Computed values

crystal & case & method & remark & net Rh growth per cycle (100 °C) [atoms/nm²] & net Rh growth per cycle (200 °C) [atoms/nm²] & net Rh growth per cycle (300 °C) [atoms/nm²] & net Rh growth per cycle (400 °C) [atoms/nm²] \\
\hline
MeCpRh(CHD)/H2 thermal ALD of Rh on Rh(100) & doses: 10 Pa for 2 s then 100 Pa for 10 s, with 5 s purges, chd: 1,3-cyclohexadiene & a mean-field microkinetic model on RPBE//rev-vdW-DF2 (worse than guessing on published processes) & this model missed its lab check; the model has no sink for the precursor's carbon, so any that stays limits growth; no growth of Rh; that may be false, as this functional puts deposition too far uphill & 0.00 & 0.00 & 0.00 & 0.00 \\